Simulation summary

## CaO$_{4}$ (P2/m)
r²SCAN+rVV10 results
reflectance at 589 nm: 38.56 %
refractive index at 589 nm: 0.287
extinction coefficient at 589 nm: 0.462
refractive index at 193 nm: 1.978
extinction coefficient at 193 nm: 0.258

## WCu3 (I4/mmm)
DFT (PBEsol) results
reflectance at 589 nm: 51.47 %
refractive index at 589 nm: 3.205
extinction coefficient at 589 nm: 2.956
refractive index at 193 nm: 1.971
extinction coefficient at 193 nm: 1.783

## La2MoO6 (I-42m)
HSE06+BSE results
reflectance at 589 nm: 12.88 %
refractive index at 589 nm: 2.119

## AlAsNSb (P3m1)
DFT (PBEsol) results
reflectance at 589 nm: 43.57 %
extinction coefficient at 589 nm: 2.303
refractive index at 193 nm: 1.148
extinction coefficient at 193 nm: 2.265

## InPd (Pm$\bar{3}$m), +3.6% biaxial strain in the (110) plane, other dimensions held
GAM results
reflectance at 589 nm: 54.52 %
refractive index at 589 nm: 2.027
extinction coefficient at 589 nm: 2.944
refractive index at 193 nm: 1.032
extinction coefficient at 193 nm: 1.951

## monoclinic Ba$_{2}$BiO$_{6}$Ta, -0.75% uniaxial strain along [001]
G0W0+BSE results
reflectance at 589 nm: 16.77 %
refractive index at 589 nm: 2.387

## In$_{4}$S$_{2}$Se$_{3}$Te (Pm), at 3 GPa
rev-vdW-DF2 results
reflectance at 589 nm: 37.23 %
refractive index at 589 nm: 3.860
extinction coefficient at 589 nm: 0.990
refractive index at 193 nm: 1.646
extinction coefficient at 193 nm: 2.175

## TiSn3SSe7 (Pm), -1.6% biaxial strain in the (001) plane
rev-vdW-DF2 results
reflectance at 589 nm: 36.67 %
refractive index at 589 nm: 3.483
extinction coefficient at 589 nm: 1.378
refractive index at 193 nm: 1.165
extinction coefficient at 193 nm: 2.379

## Bi$_{2}$HfP$_{2}$Ti$_{3}$ (P3m1)
r²SCAN+rVV10 results
reflectance at 589 nm: 46.17 %
refractive index at 589 nm: 3.316
extinction coefficient at 589 nm: 2.452
refractive index at 193 nm: 1.573
extinction coefficient at 193 nm: 2.261

## BCo (Pnma), -0.75% biaxial strain in the (100) plane
r2SCAN meta-GGA results
reflectance at 589 nm: 60.80 %
refractive index at 589 nm: 3.286
extinction coefficient at 589 nm: 3.893
refractive index at 193 nm: 2.096
extinction coefficient at 193 nm: 1.778

## Hg$_{5}$MgSeTe$_{5}$ (P3m1)
DFT (PBEsol) results
reflectance at 589 nm: 37.71 %
refractive index at 589 nm: 3.198
extinction coefficient at 589 nm: 1.707
refractive index at 193 nm: 1.313
extinction coefficient at 193 nm: 2.101

## AuCu$_{2}$GaS$_{4}$ (I$\bar{4}$2m), -2% biaxial strain in the (001) plane
DFT (PBEsol) results
reflectance at 589 nm: 4.556 %
refractive index at 589 nm: 1.461
extinction coefficient at 589 nm: 0.258
refractive index at 193 nm: 2.192
extinction coefficient at 193 nm: 1.587

## MnRh (Pm-3m)
DFT (PBEsol) results
remark: doubtful: two programs disagree under PBEsol
reflectance at 589 nm: 56.01 %
refractive index at 589 nm: 2.861
extinction coefficient at 589 nm: 3.332
extinction coefficient at 193 nm: 1.919

## graphite (C) (P63/mmc)
mTASK results
reflectance at 589 nm: 25.61 %
refractive index at 589 nm: 2.372
extinction coefficient at 589 nm: 1.177
refractive index at 193 nm: 0.796
extinction coefficient at 193 nm: 1.024
experiment: refractive index 2.5 (graphite, at 589 nm)

## GeNiV (P$\bar{6}$m2)
DFT (PBEsol) results
reflectance at 589 nm: 48.48 %
refractive index at 589 nm: 3.649
refractive index at 193 nm: 2.040
extinction coefficient at 193 nm: 2.458

## Cd$_{3}$MgSe$_{2}$Te$_{2}$ (Cmm2)
r²SCAN0 results
reflectance at 589 nm: 17.56 %
refractive index at 589 nm: 2.443
refractive index at 193 nm: 2.706
extinction coefficient at 193 nm: 2.030